Computed values

Formula  Space group  System  Functional  Remark  Isotropic hyperfine interaction with the ²⁹Si nucleus [MHz]  ²⁹Si anisotropic hyperfine parameter b (with A∥ = a + 2b) [MHz]
Si-I  -  Mn interstitial, charge 0, spin 3/2, about C3v symmetry, nucleus: Si with 4 Si at 2.34 to 2.40 Å and 1 Mn at 2.78 Å, 2.78 Å from the atom with the most spin, mean of 3 alike  HSE  the isotropic part lacks core polarization  -4.07  0.77
4H-SiC  #186  complex of F replacing C and a C vacancy defect, 4H polytype, charge +2, spin 1/2, on the quasi-cubic site of C and the quasi-cubic site of C, about C1 symmetry, nucleus: Si with 3 C at 1.87 to 1.90 Å and 1 Si at 2.65 Å, with the most spin  r2SCAN on HSE06 geometries  the isotropic part lacks core polarization  -263  -33.2
beta-Si3N4  P63/m  interstitial Au, charge 0, spin 1/2, about C3h symmetry, nucleus: Si with 4 N at 1.72 to 1.75 Å, 3.09 Å from the atom with the most spin, mean of 6 alike  r2SCAN on HSE06 geometries  the isotropic part lacks core polarization  -0.70  -0.56
alpha-quartz SiO2  P3221  interstitial O next to interstitial O, charge +1, spin 1/2, about C2 symmetry, nucleus: Si with 4 O at 1.59 to 1.64 Å, 2.83 Å from the atom with the most spin, mean of 2 alike  DD-PBE0 on HSE06 geometries  the isotropic part lacks core polarization  -0.97  -0.60
zinc-blende SiGe  #216  Cu interstitial, an ordered alloy, charge 0, spin 1/2, about Td symmetry, nucleus: Si with 4 Ge at 2.40 Å, 9.9 Å from the atom with the most spin, mean of 12 alike  DD-PBE0 on HSE06 geometries  probably depends on the cell's size; the isotropic part lacks core polarization  -3.95  -0.41